First-principles data

* gaseous Ir(Me-amd)(CO), name: carbonyl(N,N'-dimethylacetamidinato)iridium: binary-encounter-Bethe (BEB) theory on G0W0 levels//ωB97X-D3(BJ) (remark: not checked against measurements) maximum total EI cross section 27.4 Å², electron energy E_max at peak ionization cross section 74 eV
* gaseous AlMe2(NMe2), name: (dimethylamido)dimethylaluminium: binary-encounter-Bethe (BEB) theory on G0W0 levels//ωB97X-D3(BJ) (remark: this method missed its lab check) maximum total EI cross section 18.5 Å²
* gaseous ZnH2, name: zinc dihydride: binary-encounter-Bethe (BEB) theory on Hartree-Fock orbitals with an ωB97M-V threshold (remark: this method missed its lab check) maximum total EI cross section 3.86 Å²
* gaseous ZnMe2(NHMe2), name: (dimethylamine)dimethylzinc: binary-encounter-Bethe (BEB) theory on Hartree-Fock orbitals with an ωB97M-V threshold (remark: this method missed its lab check) maximum total EI cross section 17.0 Å²
* gaseous SiCl(NMe2), name: chloro(dimethylamido)silicon: binary-encounter-Bethe (BEB) theory on G0W0 levels//ωB97X-D3(BJ) (remark: this method missed its lab check) maximum total EI cross section 15.3 Å²
* gaseous Ru(EtCp), name: (ethylcyclopentadienyl)ruthenium: binary-encounter-Bethe (BEB) theory on G0W0 levels//ωB97X-D3(BJ) (remark: not checked against measurements) maximum total EI cross section 27.9 Å², electron energy E_max at peak ionization cross section 68 eV
* gaseous Sn(vinyl)2, name: divinyltin: binary-encounter-Bethe (BEB) theory on G0W0 levels//ωB97X-D3(BJ) (remark: this method missed its lab check) maximum total EI cross section 15.5 Å²
* gaseous SOF, name: fluorooxosulfur: binary-encounter-Bethe (BEB) theory on G0W0 levels//ωB97X-D3(BJ) (remark: this method missed its lab check) maximum total EI cross section 5.54 Å²
* gaseous AlCl3(NH3), name: amminetrichloroaluminium: binary-encounter-Bethe (BEB) theory on G0W0 levels//ωB97X-D3(BJ) (remark: this method missed its lab check) maximum total EI cross section 16.1 Å²
* gaseous Sc(OMe)3, name: trimethoxoscandium: binary-encounter-Bethe (BEB) theory on G0W0 levels//ωB97X-D3(BJ) (remark: not checked against measurements) maximum total EI cross section 18.9 Å², electron energy E_max at peak ionization cross section 81 eV
* gaseous SiF3(dmae), name: (2-dimethylaminoethoxy)trifluorosilane: binary-encounter-Bethe (BEB) theory on G0W0 levels//ωB97X-D3(BJ) (remark: this method missed its lab check) maximum total EI cross section 19.9 Å²
* gaseous Ga(acac)3, name: tris(acetylacetonato)gallium: binary-encounter-Bethe (BEB) theory on Hartree-Fock orbitals with an ωB97M-V threshold (remark: this method missed its lab check) maximum total EI cross section 44.5 Å²
* gaseous CrOBr3, name: tribromooxochromium: binary-encounter-Bethe (BEB) theory on G0W0 levels//ωB97X-D3(BJ) (remark: not checked against measurements) maximum total EI cross section 16.9 Å², electron energy E_max at peak ionization cross section 70 eV
* gaseous CFI, name: fluoroiodomethylene: binary-encounter-Bethe (BEB) theory on G0W0 levels//ωB97X-D3(BJ) (remark: this method missed its lab check) maximum total EI cross section 8.03 Å²
* gaseous BF(OH)2, name: fluorodihydroxyborane: binary-encounter-Bethe (BEB) theory on Hartree-Fock orbitals with an ωB97M-V threshold (remark: this method missed its lab check) maximum total EI cross section 5.66 Å²
* gaseous La(OH)2, name: dihydroxolanthanum: binary-encounter-Bethe (BEB) theory on G0W0 levels//ωB97X-D3(BJ) (remark: not checked against measurements) maximum total EI cross section 11.2 Å², electron energy E_max at peak ionization cross section 67 eV
* gaseous BMe3(PH3), name: trimethyl(phosphine)boron: binary-encounter-Bethe (BEB) theory on Hartree-Fock orbitals with an ωB97M-V threshold (remark: this method missed its lab check) maximum total EI cross section 16.3 Å²
* gaseous ZnCl(StBu), name: (tert-butanethiolato)chlorozinc: binary-encounter-Bethe (BEB) theory on G0W0 levels//ωB97X-D3(BJ) (remark: this method missed its lab check) maximum total EI cross section 21.4 Å²
* gaseous Ge(OH)(hfac), name: (hexafluoroacetylacetonato)(hydroxo)germanium: binary-encounter-Bethe (BEB) theory on G0W0 levels//ωB97X-D3(BJ) (remark: this method missed its lab check) maximum total EI cross section 22.9 Å²
* gaseous P(NMe2), name: (dimethylamido)phosphorus: binary-encounter-Bethe (BEB) theory on G0W0 levels//ωB97X-D3(BJ) (remark: this method missed its lab check) maximum total EI cross section 12.6 Å²
* gaseous CF3SF5, name: trifluoromethylsulfur pentafluoride: binary-encounter-Bethe (BEB) theory on G0W0 levels//ωB97X-D3(BJ) (remark: this method missed its lab check) maximum total EI cross section 12.9 Å²
* gaseous Ru(OAc)2, name: bis(acetato)ruthenium: binary-encounter-Bethe (BEB) theory on G0W0 levels//ωB97X-D3(BJ) (remark: not checked against measurements) maximum total EI cross section 22.1 Å², electron energy E_max at peak ionization cross section 84 eV
* gaseous RuOF2, name: difluorooxoruthenium: binary-encounter-Bethe (BEB) theory on G0W0 levels//ωB97X-D3(BJ) (remark: not checked against measurements) maximum total EI cross section 8.74 Å², electron energy E_max at peak ionization cross section 103 eV
* gaseous SiMe(OH), name: hydroxo(methyl)silicon: binary-encounter-Bethe (BEB) theory on Hartree-Fock orbitals with an ωB97M-V threshold (remark: this method missed its lab check) maximum total EI cross section 8.10 Å²
* gaseous SiH3(OiPr), name: isopropoxysilane: binary-encounter-Bethe (BEB) theory on G0W0 levels//ωB97X-D3(BJ) (remark: this method missed its lab check) maximum total EI cross section 14.5 Å²
* gaseous PCl2(hmds), name: (bis(trimethylsilyl)amino)dichlorophosphine: binary-encounter-Bethe (BEB) theory on G0W0 levels//ωB97X-D3(BJ) (remark: this method missed its lab check) maximum total EI cross section 38.4 Å²
* gaseous TaOBr2, name: dibromooxotantalum: binary-encounter-Bethe (BEB) theory on G0W0 levels//ωB97X-D3(BJ) (remark: not checked against measurements) maximum total EI cross section 14.1 Å², electron energy E_max at peak ionization cross section 68 eV
* gaseous SnCl3(OH), name: trichloro(hydroxo)tin: binary-encounter-Bethe (BEB) theory on G0W0 levels//ωB97X-D3(BJ) (remark: this method missed its lab check) maximum total EI cross section 14.8 Å²
* gaseous Y(SiH3)Cl2, name: dichloro(silyl)yttrium: binary-encounter-Bethe (BEB) theory on G0W0 levels//ωB97X-D3(BJ) (remark: not checked against measurements) maximum total EI cross section 16.6 Å², electron energy E_max at peak ionization cross section 62 eV
* gaseous SnHBr, name: bromohydridotin: binary-encounter-Bethe (BEB) theory on G0W0 levels//ωB97X-D3(BJ) (remark: this method missed its lab check) maximum total EI cross section 9.75 Å²
* gaseous SnH2(iPr), name: dihydrido(isopropyl)tin: binary-encounter-Bethe (BEB) theory on Hartree-Fock orbitals with an ωB97M-V threshold (remark: this method missed its lab check) maximum total EI cross section 13.2 Å²
* gaseous ScEt3, name: triethylscandium: binary-encounter-Bethe (BEB) theory on Hartree-Fock orbitals with an ωB97M-V threshold (remark: not checked against measurements) maximum total EI cross section 21.5 Å², electron energy E_max at peak ionization cross section 70 eV